Ta2TiW3Mo10 [Pmmm] by r²SCAN (remark: doubtful) → energy of mixing from TaW2Mo5 and TaTi2Mo5 in the P42/mmc structure -29.38 meV/atom